First-principles data

An O atom (bonded to Ti of the surface) of reacted N2O (split into N2 (with no bond to the surface) and O (on Ti)) on TiN(111) with a mixed O/OH termination (O:OH = 2:1) filling all sites of the next N layer (coverage 1.08 per nm²) was studied in PBEsol ΔSCF on r²SCAN+rVV10 geometries (remark: not checked against measurements; an idealized termination; other products may be lower), where its core-level O 1s binding-energy shift (relative to O bonded to N in gaseous N2O, after adding the adsorbate-free surface's work function) equals -8.97 eV.
Within rev-vdW-DF2, a single W adatom on monolayer 1T-PtSe2 (including any reaction with the surface) (remark: the same calculation in r2SCAN+rVV10 missed its lab check; includes a reaction with the surface) is found to have a binding energy against the free atom (positive if bound) of 7.06 eV.
Within r2SCAN, dissolved Ni in Nb2N (space group P-31m) (rich limits set by the pure elements or spontaneous vacancies, ignoring other compounds) (remark: not checked against measurements) is found to have an equilibrium activation energy of diffusion as an interstitial, from its most stable site (Nb-rich) of 2.46 eV and an equilibrium activation energy of diffusion as an interstitial, from its most stable site (N-rich) of 3.79 eV.
Within RPBE, the coincidence interface of Cu(111) with O-terminated α-quartz SiO2(0001) (matched at 4:1 surface cells, rotated by 0°, SiO2 strained by 2.8% and 2.8%) (remark: the same calculation in r2SCAN missed its lab check; an idealized interface; the bare oxygen-rich face may have a lower form; the clean interface may be only metastable) is found to have a work of adhesion of 2.77 J/m² and a work of separation (each face keeping its interfacial atoms) of 3.13 J/m².